Simulation summary

compound, space group, theory, remark, result
SrLa2Se4, I-42d, r²SCAN and r²SCAN+rVV10, signs depend on the cell's orientation, electrons' part of the Pockels coefficient (r41) -0.55 pm/V; electrons' part of the Pockels coefficient (r63) -0.54 pm/V
AgYTe2, #113, r²SCAN and r²SCAN+rVV10, signs depend on the cell's orientation, electrons' part of the Pockels coefficient (r41) 0.04 pm/V; electrons' part of the Pockels coefficient (r63) 0.03 pm/V
CaAsP, #5, r2SCAN meta-GGA, signs depend on the cell's orientation, electrons' part of the Pockels coefficient (r63) 0.52 pm/V; electrons' part of the Pockels coefficient (r22) -2.26 pm/V; electrons' part of the Pockels coefficient (r12) -1.50 pm/V; electrons' part of the Pockels coefficient (r61) -1.16 pm/V; electrons' part of the Pockels coefficient (r32) 0.23 pm/V; electrons' part of the Pockels coefficient (r41) 0.27 pm/V
Zn3TeSe2, #9, r²SCAN and r²SCAN+rVV10, signs depend on the cell's orientation, electrons' part of the Pockels coefficient (r33) 2.91 pm/V; electrons' part of the Pockels coefficient (r21) 2.08 pm/V; electrons' part of the Pockels coefficient (r62) 2.07 pm/V; electrons' part of the Pockels coefficient (r11) -2.03 pm/V; electrons' part of the Pockels coefficient (r42) -1.46 pm/V; electrons' part of the Pockels coefficient (r23) -1.47 pm/V
SrPbSiO4, P212121, r2SCAN meta-GGA, signs depend on the cell's orientation, electrons' part of the Pockels coefficient (r63) 0.49 pm/V; electrons' part of the Pockels coefficient (r41) 0.47 pm/V; electrons' part of the Pockels coefficient (r52) 0.47 pm/V
wurtzite ZnO, P63mc, r2SCAN meta-GGA, signs depend on the cell's orientation, electrons' part of the Pockels coefficient (r33) 4.77 pm/V; electrons' part of the Pockels coefficient (r13) -1.97 pm/V; electrons' part of the Pockels coefficient (r51) -1.94 pm/V
FeSi4P4, #1, r2SCAN meta-GGA, signs depend on the cell's orientation, electrons' part of the Pockels coefficient (r22) 0.64 pm/V; electrons' part of the Pockels coefficient (r11) 0.49 pm/V; electrons' part of the Pockels coefficient (r12) 0.22 pm/V; electrons' part of the Pockels coefficient (r32) 0.14 pm/V; electrons' part of the Pockels coefficient (r33) 0.29 pm/V; electrons' part of the Pockels coefficient (r23) 0.21 pm/V
As2S5, Fdd2, r²SCAN and r²SCAN+rVV10, signs depend on the cell's orientation, electrons' part of the Pockels coefficient (r51) -2.01 pm/V; electrons' part of the Pockels coefficient (r13) -1.63 pm/V; electrons' part of the Pockels coefficient (r33) 0.20 pm/V; electrons' part of the Pockels coefficient (r42) -0.01 pm/V; electrons' part of the Pockels coefficient (r23) -0.01 pm/V
chalcopyrite Ga2AsP, I-42d, r2SCAN meta-GGA, signs depend on the cell's orientation, electrons' part of the Pockels coefficient (r41) 2.36 pm/V; electrons' part of the Pockels coefficient (r63) 2.35 pm/V